First-principles data

We ran LDA on r2SCAN+rVV10 geometries on a w-AlN(0001) capacitor (Pt(111) electrodes, shorted, V = 0) (8 cation planes thick, fcc Pt strained to fit the film, abrupt single-domain model, with 1/3 H added for each outermost cation at its top interface, at the top electrode) (remark: the same calculation in r2SCAN+rVV10 missed its lab check; an electrode reconstructed; includes any change in the interface's bonding) and found that its ΔφBn on switching P from pointing toward the electrode to pointing away from it is 0.05 eV.
We ran TASK on r2SCAN+rVV10 geometries on a w-Al0.67Sc0.33N(0001) capacitor (W(110) electrodes, shorted, V = 0) (10 cation planes thick, ordered alloy with zigzag chains of the rarer cation, bcc W strained to fit the film, abrupt single-domain model) (remark: the same calculation in r2SCAN+rVV10 missed its lab check; includes any change in the interface's bonding) and found that its ΔφBn on switching P from pointing toward the electrode to pointing away from it is -0.56 eV.
When a shorted capacitor of polar (Pca21) Hf0.5Zr0.5O2 (111) between Ru(0001) electrodes (6 cation planes thick, ordered alloy, hcp Ru strained to fit the film, abrupt single-domain model, polarization counted from cubic fluorite, with Pt in place of the metal of the electrode's first plane at its top interface, at the bottom electrode) is calculated with LDA on r2SCAN+rVV10 geometries (remark: the same calculation in r2SCAN+rVV10 missed its lab check; includes any change in the interface's bonding), the ΔφBn on switching P from pointing toward the electrode to pointing away from it is -0.20 eV.
We ran PBEsol on r2SCAN+rVV10 geometries on a shorted capacitor of wurtzite GaN (0001) between V(110) electrodes (8 cation planes thick, bcc V strained to fit the film, single domain) (remark: the same calculation in r2SCAN+rVV10 missed its lab check; an interface reacted; a band edge is near the Fermi level in r2SCAN+rVV10, so carriers may spill into the film; includes any change in the interface's bonding) and found that its ΔφBn on switching P from pointing toward the electrode to pointing away from it is -1.05 eV.
We ran PBEsol on r2SCAN+rVV10 geometries on tetragonal (P4mm) PbZr0.5Ti0.5O3(001) sandwiched between short-circuited Pt(001) electrodes (16 cation planes thick, ending in (Zr,Ti)O2 below and PbO above, ordered alloy, fcc Pt strained to fit the film, abrupt single-domain model, at the bottom electrode) (remark: the same calculation in r2SCAN+rVV10 missed its lab check; includes any change in the interface's bonding) and found that its ΔφBn on switching P from pointing toward the electrode to pointing away from it is 0.50 eV.
We ran PBEsol on r2SCAN+rVV10 geometries on a shorted metal-ferroelectric-metal structure of Pca2_1 Hf0.5Zr0.5O2(001) with W(110) as top and bottom electrodes (8 cation planes thick, ordered alloy, bcc W strained to fit the film, abrupt single-domain model, polarization counted from cubic fluorite, with V in place of all the outermost cations and 1/2 O added for each outermost cation at its top interface, at the bottom electrode) (remark: the same calculation in r2SCAN+rVV10 missed its lab check; sensitive to spin; includes any change in the interface's bonding) and found that its ΔφBn on switching P from pointing toward the electrode to pointing away from it is -0.39 eV.
When a shorted metal-ferroelectric-metal structure of Pca2_1 ZrO2(001) with Mo(110) as top and bottom electrodes (8 cation planes thick, bcc Mo strained to fit the film, abrupt single-domain model, polarization counted from cubic fluorite, with 1/2 O removed for each outermost cation at its top interface, at the bottom electrode) is calculated with LDA on r2SCAN+rVV10 geometries (remark: the same calculation in r2SCAN+rVV10 missed its lab check; includes any change in the interface's bonding), the ΔφBn on switching P from pointing toward the electrode to pointing away from it is -0.02 eV.
When a short-circuited TiN(111)/Al0.67Sc0.33N(0001)/TiN(111) capacitor with a wurtzite film and Ti-terminated electrodes (8 cation planes thick, ordered alloy with zigzag chains of the rarer cation, rock-salt TiN strained to fit the film, single domain, with Mg in place of all the outermost cations at its top interface, at the bottom electrode) is calculated with RPBE on r2SCAN+rVV10 geometries (remark: the same calculation in r2SCAN+rVV10 missed its lab check; the electrode is strained by up to 5.6%; an interface reacted; includes any change in the interface's bonding), the ΔφBn on switching P from pointing toward the electrode to pointing away from it is -1.11 eV.
When a short-circuited TaN(111)/Hf0.5Zr0.5O2(001)/TaN(111) capacitor with a polar Pca2_1 film and Ta-terminated electrodes (8 cation planes thick, ordered alloy, rock-salt TaN strained to fit the film, abrupt single-domain model, polarization counted from cubic fluorite, with 1/2 O removed for each outermost cation at its top interface, at the bottom electrode) is calculated with RPBE on r2SCAN+rVV10 geometries (remark: the same calculation in r2SCAN+rVV10 missed its lab check; an electrode reconstructed; includes any change in the interface's bonding), the ΔφBn on switching P from pointing toward the electrode to pointing away from it is -0.82 eV.
When a w-Al0.67Sc0.33N(0001) capacitor (Mo(110) electrodes, shorted, V = 0) (8 cation planes thick, ordered alloy with zigzag chains of the rarer cation, bcc Mo strained to fit the film, single domain, with In in place of all the outermost cations at its top interface, at the bottom electrode) is calculated with PBEsol on r2SCAN+rVV10 geometries (remark: the same calculation in r2SCAN+rVV10 missed its lab check; an interface reacted; includes any change in the interface's bonding), the ΔφBn on switching P from pointing toward the electrode to pointing away from it is -0.44 eV.
We ran PBEsol with a finer k-mesh on r2SCAN+rVV10 geometries on a shorted metal-ferroelectric-metal structure of Pca2_1 HfO2(001) with Pt(111) as top and bottom electrodes (8 cation planes thick, fcc Pt strained to fit the film, abrupt single-domain model, polarization counted from cubic fluorite) (remark: the same calculation in r2SCAN+rVV10 missed its lab check; the electrode is strained by up to 6.2%; an electrode reconstructed; includes any change in the interface's bonding) and found that its ΔφBn on switching P from pointing toward the electrode to pointing away from it is -0.52 eV.
We ran RPBE on r2SCAN+rVV10 geometries on a shorted capacitor of polar (Pca21) ZrO2 (001) between W(110) electrodes (8 cation planes thick, bcc W strained to fit the film, abrupt single-domain model, polarization counted from cubic fluorite, with 1/2 O removed and 1/2 F added for each outermost cation at its top interface, at the bottom electrode) (remark: the same calculation in r2SCAN+rVV10 missed its lab check; includes any change in the interface's bonding) and found that its ΔφBn on switching P from pointing toward the electrode to pointing away from it is -0.33 eV.
When a short-circuited HfN(111)/Ga0.67Sc0.33N(0001)/HfN(111) capacitor with a wurtzite film and N-terminated electrodes (8 cation planes thick, ordered alloy with zigzag chains of the rarer cation, rock-salt HfN strained to fit the film, abrupt single-domain model) is calculated with PBEsol on r2SCAN+rVV10 geometries (remark: the same calculation in r2SCAN+rVV10 missed its lab check; an electrode reconstructed; includes any change in the interface's bonding), the ΔφBn on switching P from pointing toward the electrode to pointing away from it is 1.42 eV.
We ran PBEsol with a finer k-mesh on r2SCAN+rVV10 geometries on a metal-ferroelectric-metal stack of (111)-oriented Pca2_1 Hf0.5Zr0.5O2 and Pt(111) electrodes at zero bias (6 cation planes thick, ordered alloy, fcc Pt strained to fit the film, abrupt single-domain model, polarization counted from cubic fluorite, with 1/2 O removed and 1/2 N added for each outermost cation at its top interface, at the bottom electrode) (remark: the same calculation in r2SCAN+rVV10 missed its lab check; an electrode reconstructed; includes any change in the interface's bonding) and found that its ΔφBn on switching P from pointing toward the electrode to pointing away from it is 0.04 eV.
We ran LDA on r2SCAN+rVV10 geometries on a shorted metal-ferroelectric-metal structure of Pca2_1 Hf0.5Zr0.5O2(001) with Mo(110) as top and bottom electrodes (8 cation planes thick, ordered alloy, bcc Mo strained to fit the film, abrupt single-domain model, polarization counted from cubic fluorite, with Al in place of the metal of the electrode's first plane at its top interface, at the bottom electrode) (remark: the same calculation in r2SCAN+rVV10 missed its lab check; an electrode reconstructed; includes any change in the interface's bonding) and found that its ΔφBn on switching P from pointing toward the electrode to pointing away from it is -0.01 eV.
We ran LDA on r2SCAN+rVV10 geometries on the WN(0001)/w-Ga0.67Sc0.33N(0001)/WN(0001) junction in short circuit with W termination of both electrodes (8 cation planes thick, ordered alloy with zigzag chains of the rarer cation, NiAs-type WN strained to fit the film, single domain) (remark: the same calculation in r2SCAN+rVV10 missed its lab check; an interface reacted; includes any change in the interface's bonding) and found that its ΔφBn on switching P from pointing toward the electrode to pointing away from it is 0.02 eV.